Calculated properties

1. NH2/H-terminated AlN(10-10) (one NH2 per surface Al, one H per surface N), etch step *Al + *NH2 + HCl(g) → *Al-Cl + NH3(g) (HCl turning NH2 into NH3; once the site has reacted with 1 HCl), 0.93 nm² slab model: r2SCAN+rVV10 position of the slab's highest filled level prior to reaction, with the vacuum level set to zero -5.57 eV, slab LUMO energy vs. vacuum before the reaction step -1.67 eV
2. amorphous In-Ga-Zn oxide (In:Ga:Zn = 2:1:3), O atom (bonded to 2 In and 1 Zn; 3.71 Å from the defect) at an O vacancy holding one H (charge -1; as H on metal; the missing O was bonded to 2 In and 2 Zn; nearest metals In at 1.4 Å, In at 2.3 Å, Zn at 2.4 Å, Zn at 3.1 Å and Zn at 3.1 Å): LAK on r2SCAN geometries (remark: such values missed their lab check; a learned potential made the glass; it may ionize in a larger cell; metals trap two of the electrons, and in HSE06 such forms are almost never as stable as charge +1) ¹⁷O NMR quadrupolar coupling parameter C_Q 4.51 MHz
3. bare W(110) surface, C atom (bonded to O and Ru, and to 2 W of the surface) of intact adsorbed RuCpEt(CO)2, at a coverage of 0.88/nm²: PBEsol ΔSCF on r2SCAN+rVV10 geometries (remark: not checked against measurements) core-level C 1s binding-energy shift (relative to C bonded to O and Ru in gaseous RuCpEt(CO)2, after adding the adsorbate-free surface's work function) -2.84 eV
4. the gas-phase ligand exchange SiF4 + BCl3 → SiClF3 + BCl2F: transition-state theory with Eckart tunneling on PBE0-D3(BJ)//ωB97X-D3(BJ) (remark: not checked against measurements) log₁₀ of the second-order rate constant (cm³ molecule⁻¹ s⁻¹) in the infinite-pressure limit at 100 °C -29.9, log₁₀ of the second-order rate constant (cm³ molecule⁻¹ s⁻¹) in the infinite-pressure limit at 200 °C -26.6, log₁₀ of the second-order rate constant (cm³ molecule⁻¹ s⁻¹) in the infinite-pressure limit at 300 °C -24.3, log₁₀ of the second-order rate constant (cm³ molecule⁻¹ s⁻¹) in the infinite-pressure limit at 400 °C -22.7
5. transition state of the gas-phase reaction MoCp2 + B(OH)(OSiH3)2 → MoH(OB(OSiH3)2)Cp2, triplet path; second reactant: a molecular model of boron's hydroxyl; surface modeled: silica: ωB97X-D3(BJ) length of the H-O bond being cleaved 1.62 Å, Mayer bond order for the H-O bond being cleaved 0.11, Mo-H distance (forming bond) 1.69 Å, Mayer bond index for the forming Mo-H bond 0.68, Mo-O distance (forming bond) 2.78 Å, Mayer bond index for the forming Mo-O bond 0.14
6. amorphous indium gallium oxide with an atomic In:Ga ratio of 1:2, O atom (bonded to 1 In and 2 Ga; 2.59 Å from the defect) at interstitial H (charge -1; as H on metal; nearest metals Ga at 1.7 Å, In at 1.9 Å, In at 2.4 Å, Ga at 2.9 Å and Ga at 3.4 Å): r²SCAN (remark: not checked against measurements; a learned potential made the glass; usually not the lowest form at this charge; without the cell's charged background, about 0.2 eV higher per unit of positive charge; with the core hole its sign may differ) initial-state contribution to the O 1s binding energy shift from the average over O atoms in the defect-free film -0.26 eV, O 1s binding energy shift without final-state effects, relative to the same atom in the absence of the defect -0.09 eV
7. antipolar orthorhombic (Pbca) Hf0.5Zr0.5O2 with Sr on 3.12% of the cation sites and compensating vacancies on 1.56% of the O sites, clamped to the polar phase's (111) plane at -2% biaxial strain, in its own lowest orientation, one quasi-random Zr16Hf15SrO63 cell: r2SCAN+rVV10 (remark: not checked against measurements) short lattice constant of the pseudocubic cell 4.991 Å, intermediate pseudo-cubic cell parameter 5.061 Å, pseudocubic long-axis length 5.215 Å
8. amorphous indium gallium oxide with an atomic In:Ga ratio of 1:5, O atom (bonded to 3 Ga; 2.92 Å from the defect) at interstitial H (charge -1; as a hydroxyl; nearest metals Ga at 2.2 Å, In at 2.6 Å, Ga at 2.8 Å, Ga at 2.8 Å and Ga at 3.1 Å): HSE06 on r2SCAN geometries (remark: such values missed their lab check; a learned potential made the glass; metals trap two of the electrons, and in HSE06 such forms are almost never as stable as charge +1; includes a lasting rearrangement of the glass) ¹⁷O NMR quadrupolar coupling parameter C_Q 4.62 MHz
9. SiH(NMe2)3 adsorbed on bare Pd(111), coverage 0.95 per nm², intact: rev-vdW-DF2 (remark: partly dissociated, with a bond stretched by over 18%; at best metastable, as a reacted form is lower in r2SCAN+rVV10) shortest bond from adsorbate Si to surface Pd 2.32 Å
10. an N vacancy near the interface of Al2SiO5 on GaN(0001), 4.1 Å into the GaN from interface 1, the Ga face, (0001), of GaN against Al2SiO5, at a site bonded to 4 Ga: HISS (remark: one site in one model; the same calculation in HSE06 missed its lab check) effective correlation energy U (negative for negative-U behavior), charge state +2 -0.04 eV, effective correlation energy U (negative for negative-U behavior), charge state +1 2.69 eV, effective correlation energy U (negative for negative-U behavior), charge state 0 0.08 eV
11. reaction 5 MoO2Br2(g) + 8 SiHCl3(g) + 18 H2(g) → Mo5Si3(s) + 5 SiBr2(g) + 24 HCl(g) + 10 H2O(g): r2SCAN+rVV10//rev-vdW-DF2 (remark: this method missed its lab check, putting depositions too far uphill) electronic energy change of the reaction, ΔE 19.06 eV, ΔG at 200 °C with each gas at 1 bar 14.03 eV, ΔG at 300 °C with each gas at 1 bar 12.67 eV, ΔG at 400 °C with each gas at 1 bar 11.36 eV
12. α-In2Se3-type monolayer AlGaSe3 (Se-Al-Se-Ga-Se, bottom to top), polar phase with the 4-coordinated metal on the bottom, coherent switching at fixed cell from the state with the 4-fold metal below and 6-fold above, s: path length over all atoms: r2SCAN+rVV10 (remark: not checked against measurements) ΔE at s = 2.46 Å -28.1 meV per 5-atom cell, ΔE at s = 2.79 Å -52.4 meV per 5-atom cell, ΔE at s = 3.15 Å -100.2 meV per 5-atom cell, ΔE at s = 3.47 Å -180.6 meV per 5-atom cell, ΔE at s = 3.78 Å -261.8 meV per 5-atom cell, ΔE at s = 4.12 Å -313.3 meV per 5-atom cell
13. reaction MoH2Cp2* → MoHCp2* + H* on Mo(321) precovered with 10.8 NH per nm², lateral cell area: 1.67 nm²: RPBE//rev-vdW-DF2 (remark: no saddle, as the path falls straight to the products) Ea,app along the proposed path (gas-phase reactant as reference) 2.68 eV
14. OH-terminated α-cristobalite SiO2(101) with 4.9 single Si-OH groups per nm², band of the torsion of OH bonded to Si (one mode per cell) at the reacting site before the step O-HfCl(OH)2* + H2O → O-Hf(OH)3* + HCl (earlier: HfCl4 binds at O-H and loses Cl as HCl, then H2O replaces the grafted group's Cl with OH, releasing HCl (twice)), A_cell = 1.6 nm²: r2SCAN+rVV10 (remark: not checked against measurements) infrared intensity per cell for polarization perpendicular to the surface 15 km/mol
15. gaseous Al(C5Me5), name: (pentamethylcyclopentadienyl)aluminium: G0W0@ωB97X-D3(BJ)//ωB97X-D3(BJ) (remark: not checked against measurements) vertical ionization energy from occupied level 8 (counted from the HOMO, degenerate levels as one) 14.7 eV, vertical ionization energy from occupied level 9 (counted from the HOMO, degenerate levels as one) 14.8 eV, vertical ionization energy from occupied level 10 (counted from the HOMO, degenerate levels as one) 15.4 eV, vertical ionization energy from occupied level 11 (counted from the HOMO, degenerate levels as one) 15.5 eV, vertical ionization energy from occupied level 12 (counted from the HOMO, degenerate levels as one) 17.0 eV, vertical ionization energy from occupied level 13 (counted from the HOMO, degenerate levels as one) 20.1 eV
16. slab of GaN(0001) passivated with NH2 on ¾ of its uppermost Ga atoms and NH3 on the remaining ¼, after one-for-one replacement of NH2 by Cl to a coverage of 2.9 Cl/nm², A = 1.05 nm² per surface cell: HSE06//r2SCAN+rVV10 (remark: the polar slab has an unscreened field) modification-induced vacuum level shift, measured against the potential deep inside the slab 0.74 eV
17. amorphous mixed oxide of indium, gallium and zinc in the atomic proportions 4:1:1, In atom (bonded to 6 O; to 5 O without the defect; 1.99 Å from the defect) at an O vacancy (charge +2; the missing O was bonded to 2 In and 1 Ga; nearest metals In at 2.0 Å, Ga at 2.1 Å, In at 2.7 Å, Zn at 3.1 Å and Ga at 3.1 Å): r²SCAN (remark: such values missed their lab check, which had only other elements; a learned potential made the glass) nuclear quadrupole interaction constant C_Q(¹¹⁵In) 145 MHz, electric field gradient asymmetry parameter 0.53
18. hydroxyl-covered (0001) face of alpha-Al2O3 bearing 15.3 bridged OH groups per square nanometre, surface Al atom (bonded to 6 O, and to Al of the adsorbate; 3.1 Å below the adsorbate-free surface's top heavy atom) beside the adsorbed product of the step O-H* + (O)2AlEt* → (O)3Al* + C2H6 (earlier: AlEt3 monomer binds at O-H and loses Et as C2H6, then the grafted group loses Et as C2H6 to another O-H), at a coverage of 0.73/nm²: r2SCAN on r2SCAN+rVV10 geometries (remark: the product may have lower forms) Bader charge on Al in the ground state 2.51 e, final-state partial charge on Al from Bader analysis, including the charge of the core hole 2.96 e
19. substitutionally W-doped Zn2SnO4 (P4122) (6.25% of Zn sites, 1.5×10²¹ cm⁻³), periodic supercell, dopant charge state q = 0, site next to 6 O, undoped r2SCAN cell parameters, site point group 2, SOC not included: r²SCAN (remark: not checked against measurements) rigid-band EF − E_CBM of the pure host at equal electron concentration 1.380 eV, rigid-band DOS at EF of the host at the same n-type carrier concentration 2.2e+21 per eV per cm³
20. single Sb adatom at a densely packed step edge of Pt(100): transition-state theory on PBEsol with r2SCAN+rVV10's prefactor (remark: the same calculation in r2SCAN+rVV10 missed its lab check on barriers) step-down hop rate per path at 25 °C 4.2e-10 s⁻¹, step-down hop rate per path at 100 °C 1e-05 s⁻¹, step-down hop rate per path at 250 °C 0.98 s⁻¹, step-down hop rate per path at 400 °C 570 s⁻¹
21. isolated slab with 6 metal-atom layers built from bulk ferroelectric Pca21 HfO2 in the (010) orientation, polar axis c, 2×1 cell, bare, doped with 1 La for Hf and 1 interstitial H per 53 Å² cell, dopants in the second cation layer at the face with the higher vacuum level before doping: r2SCAN+rVV10 (remark: not checked against measurements) energy to dissolve hexagonal La2O3 along with H2O in the host and precipitate monoclinic HfO2 -0.978 eV per La, doping-induced change in the vacuum-level step (face with the higher undoped vacuum level minus face with the lower) -0.02 eV
22. the aqueous cleavage of the Si-H bond of Si(OSiH3)2(SiH3)-H (a cluster model of silicon's native oxide) by water (helped by H3PO4), 3 further explicit waters, etchant at 1 mol/L, associative path: ωB97M-V/SMD//B3LYP-D4 (remark: this method missed its lab check) Gibbs free energy barrier at 25 °C (largest rise from the reactants or any preceding minimum) 103.0 kJ mol⁻¹, common logarithm of the transition-state theory (TST) rate per bond per second in 1 molar etchant at 25 °C -5.3, per-bond log_10(k_TST/L mol⁻¹ s⁻¹) at 25 °C in the dilute limit -5.3
23. tantalum substituting for hafnium near the interface of amorphous HfO2 on amorphous SiO2, at a depth of 0.1 Å in amorphous HfO2 from interface 2, 7-fold coordinated by O: HSE06 (remark: one site in one model; a metastable level; the glass itself may hold the carrier; includes a wider rearrangement of the stack; not converged with the cell's size; this method missed its lab check) -1/-2 CTL referenced to the VBM of amorphous HfO2 4.87 eV, EC − Et (-1/-2, a-HfO2) 0.68 eV, -1/-2 CTL referenced to the VBM of amorphous SiO2 5.34 eV, EC − Et (-1/-2, a-SiO2) 2.13 eV, -2/-3 CTL referenced to the VBM of amorphous HfO2 4.62 eV, EC − Et (-2/-3, a-HfO2) 0.93 eV
24. interstitial C near the interface of SiO2 on 4H-SiC(1-100), 5.1 Å into the amorphous SiO2 from interface 2, bonded to 1 O + 1 Si at charge +2, bonded to 1 O + 2 Si at charge -2: HSE06 (remark: one site in one model; includes a wider rearrangement of the stack; the defect moves or rebonds away from this site; not converged with the cell's size; this method missed its lab check; includes rebonding) ΔQ (+2/0) 28.2 amu^½ Å
25. Ge dangling bond bonded to two O atoms and one Ge atom near the interface between GeO2 and Ge(001) in model 2, 1.1 Å into the amorphous GeO2 from interface 1, total charge 0, reaction: Ge• + NH3 → Ge-NH2 + H: r²SCAN (remark: one path at one site in one model; the bonds that change differ from those named; the released atom ends up bonded, not free; a carrier stays in the bands, so the reacting atoms have another charge; not checked against measurements) activation energy of the forward reaction 1.52 eV, reverse activation energy 1.05 eV, ΔE_rxn 0.46 eV
26. diamond cubic Si in Fd-3m, Ga on Si's site next to interstitial Cr, charge 0, spin 5/2, about C3v symmetry, nucleus: Cr with 9 Si at 2.50 to 2.76 Å and 1 Ga at 2.51 Å, part of the defect and with the most spin: HSE06 spin density integrated over the atom's Voronoi cell 3.978 electrons, PAW-sphere s spin population of the atom 0.033 electrons, p-orbital spin population in the atom's PAW sphere 0.038 electrons, integrated d spin density inside the atomic PAW sphere 3.722 electrons
27. gas-phase oxidative addition Ir(hfac)(CO) + CH4 -> IrH(hfac)(CH3)(CO) (hfac = hexafluoroacetylacetonate), hfac: hexafluoroacetylacetonate: transition-state theory with Eckart tunneling on PBE0-D3(BJ)//ωB97X-D3(BJ) (remark: the same calculation in ωB97M-V missed its lab check on rates; in ωB97M-V at 300 °C it's limited by collisions, so only an upper bound; overstated, as the saddle lies below the reactants; may be far slower at low pressure) log₁₀ of the second-order rate constant (cm³ molecule⁻¹ s⁻¹) in the infinite-pressure limit at 100 °C -9.3, log₁₀ of the second-order rate constant (cm³ molecule⁻¹ s⁻¹) in the infinite-pressure limit at 200 °C -9.2, log₁₀ of the second-order rate constant (cm³ molecule⁻¹ s⁻¹) in the infinite-pressure limit at 300 °C -9.2, log₁₀ of the second-order rate constant (cm³ molecule⁻¹ s⁻¹) in the infinite-pressure limit at 400 °C -9.1
28. gallium monoarsenide, complex of Se at the As position and the As vacancy, N↑ − N↓ equivalent to 0 μB at q = 0 and 1 μB at q = -1: r²SCAN (remark: one charge is never the lowest (negative U); the same atoms are lower as another defect; it has rearranged away from the named sites; one vibration describes it poorly; such values missed their lab check) 1D effective phonon energy ħΩ, charge 0, 0/-1 CCD 11 meV, mean number of phonons emitted (Huang–Rhys factor) on relaxing in charge state -1 from the charge 0 geometry 85, 1D effective phonon energy ħΩ, charge -1, 0/-1 CCD 10 meV
29. zinc monoxide, Re at the Zn position, N↑ − N↓ equivalent to 2 μB at q = +3 and 3 μB at q = +2: HISS (remark: such barriers missed their lab check, and real ones can be far lower) classical barrier to hole trapping by the defect in charge state +2, from configuration-coordinate curves 0.18 eV
30. gas-phase dissociative ionization e⁻ + LaCl2(NMe2) → LaCl2 + NMe2⁺ (rearranged) + 2 e⁻: CCSD(T)//ωB97X-D3(BJ) (remark: not checked against measurements) thermochemical threshold Eth(0 K) 9.54 eV
31. the gas-phase oxidative addition Rh(acac)(cod) + CH3CH2I → Rh(C2H5)(acac)(cod)I, acac: acetylacetonate, cod: 1,5-cyclooctadiene: ωB97X-D3(BJ) molar reaction entropy ΔrS at T = 298 K and p = 1 bar -185.9 J/(mol K), zero-point vibrational energy contribution to the heat of reaction 6.1 kJ mol⁻¹
32. InGaZnO4 in a low-density amorphous state at 4.75 g/cm³, O atom (bonded to 2 In and 2 Zn; 2.73 Å from the defect) at an O vacancy holding two H (charge 0; as two H on metals; the missing O was bonded to 1 In and 3 Zn; nearest metals Zn at 1.8 Å, In at 1.9 Å, Zn at 2.0 Å, Zn at 3.2 Å and Zn at 3.2 Å): r²SCAN (remark: not checked against measurements; a learned potential made the glass; includes a lasting rearrangement of the glass; with the core hole its sign may differ) initial-state contribution to the O 1s binding energy shift from the average over O atoms in the defect-free film 0.05 eV, O 1s binding energy shift without final-state effects, relative to the same atom in the absence of the defect 0.20 eV